crystal  functional  remark  E$_{b}$ of the adatom relative to the free atom (negative = bound) [eV]
one adsorbed Pt atom on a (110)-oriented W substrate compressed by 3% along both in-plane directions  RPBE  the same calculation in r2SCAN+rVV10 missed its lab check on metal adatoms  -5.865
isolated W_ad on Rh(111) with a 1/4 ML O adlayer  RPBE  the same calculation in r2SCAN+rVV10 missed its lab check on metal adatoms; the adatom is metastable, as it's lower once it enters or rearranges the surface; the added element's arrangement is assumed  -4.767
one adsorbed Pt atom on the bare (100) surface of TiC  RPBE  the same calculation in r2SCAN+rVV10 missed its lab check on metal adatoms  -3.934
a single Al adatom on Mo(110) under 3% of biaxial compression  RPBE  the same calculation in r2SCAN+rVV10 missed its lab check on metal adatoms  -3.476
Ti monomer on Ag(100)  DFT-PBEsol  the same calculation in r2SCAN+rVV10 missed its lab check on metal adatoms  -3.411
single Nb adatom on bare CoSi2(111), ending in a Si-Co-Si trilayer  RPBE  the same calculation in r2SCAN+rVV10 missed its lab check on metal adatoms  -6.835
lone W adatom on the Mo-alloyed Ta(110) surface, with Mo in 25% of top-layer sites  r²SCAN+rVV10  this method missed its lab check on metal adatoms; the program warned about an electronic state; the added element's arrangement is assumed  -6.675
single Ag atom adsorbed on 4H-SiC(0001) whose top-layer Si atoms each carry one H  HSE06+D3(BJ)//r²SCAN+rVV10  the same calculation in r2SCAN+rVV10 missed its lab check on metal adatoms  -0.373
isolated Mn atom on a WS$_{2}$ monolayer under 3% in-plane biaxial tensile strain  rev-vdW-DF2  the same calculation in r2SCAN+rVV10 missed its lab check on metal adatoms; a closer site of lower spin may have been missed; functionals disagree on its spin  -0.692
a single Cu adatom on Os(0001)  RPBE  the same calculation in r2SCAN+rVV10 missed its lab check on metal adatoms  -2.980
one adsorbed Al atom on the bare (100) surface of TaC  rev-vdW-DF2  the same calculation in r2SCAN+rVV10 missed its lab check on metal adatoms  -3.042
a single Al adatom on monolayer 1T-PtS2  r²SCAN+rVV10  this method missed its lab check on metal adatoms; the adatom is metastable, as it's lower once it enters or rearranges the surface  -2.380
one adsorbed Y atom on the bare (10$\bar{1}$0) surface of AlN  DFT-PBEsol  the same calculation in r2SCAN+rVV10 missed its lab check on metal adatoms  -4.564
one adsorbed Sn atom on the bare (100) surface of MgO  r²SCAN+rVV10  this method missed its lab check on metal adatoms  -1.517
one adsorbed Na atom on the bare (110) surface of InAs  HSE06+D3(BJ)//r²SCAN+rVV10  the same calculation in r2SCAN+rVV10 missed its lab check on metal adatoms  -1.682
isolated Al adatom on a 1T-HfS$_{2}$ monolayer  r²SCAN+rVV10  this method missed its lab check on metal adatoms; may depend on the cell and k-mesh  -2.384
isolated Mo_ad on Pt(111) with a 1/4 ML S adlayer  r²SCAN+rVV10  this method missed its lab check on metal adatoms; the adatom is metastable, as it's lower once it enters or rearranges the surface; the program warned about an electronic state; the added element's arrangement is assumed  -4.135
a single N adatom on bare β-Si3N4(0001)  rev-vdW-DF2  not checked against measurements; the surface is metastable, as it has a lower form  -4.079
Ta monomer on Ni(100)  RPBE  the same calculation in r2SCAN+rVV10 missed its lab check on metal adatoms  -6.539
isolated W adatom on W-doped Cu(100) (25% substitution in the first layer)  r²SCAN+rVV10  this method missed its lab check on metal adatoms; the adatom is metastable, as it's lower once it enters or rearranges the surface; the adatom is partly embedded, or the surface buckles under it; the added element's arrangement is assumed  -6.463
isolated In adatom on fully H-terminated diamond(111), one H per top C atom  rev-vdW-DF2  the same calculation in r2SCAN+rVV10 missed its lab check on metal adatoms  -0.285
a single Ta adatom on bare NiAl(110)  rev-vdW-DF2  the same calculation in r2SCAN+rVV10 missed its lab check on metal adatoms  -5.342
a single Au adatom on monolayer h-BN under 3% of biaxial tension  DFT-PBEsol  the same calculation in r2SCAN+rVV10 missed its lab check on metal adatoms  -0.484
isolated Hf adatom on a 1T-SnS$_{2}$ monolayer  rev-vdW-DF2  the same calculation in r2SCAN+rVV10 missed its lab check on metal adatoms  -6.992
one adsorbed Au atom on an V(110) substrate  RPBE  the same calculation in r2SCAN+rVV10 missed its lab check on metal adatoms; the slab's magnetism may be an artefact  -3.579
single titanium adatom on bare WC(0001) ending in W  rev-vdW-DF2  the same calculation in r2SCAN+rVV10 missed its lab check on metal adatoms  -4.820
P monomer on Ir(100)  r²SCAN+rVV10  not checked against measurements  -6.724
Bi monomer on Re(0001)  DFT-PBEsol  the same calculation in r2SCAN+rVV10 missed its lab check on metal adatoms  -4.105
isolated Re adatom on Cl-passivated Si(111) with one Cl per top-layer Si atom  DFT-PBEsol  the same calculation in r2SCAN+rVV10 missed its lab check on metal adatoms  -5.164
single Ni atom adsorbed on monolayer MoTe$_{2}$  r²SCAN+rVV10  this method missed its lab check on metal adatoms; the adatom is metastable, as it's lower once it enters or rearranges the surface  -2.930
single Mg atom adsorbed on monolayer WSe$_{2}$  r²SCAN+rVV10  this method missed its lab check on metal adatoms  -0.261
Pd monomer on Au(111)  RPBE  the same calculation in r2SCAN+rVV10 missed its lab check on metal adatoms  -2.268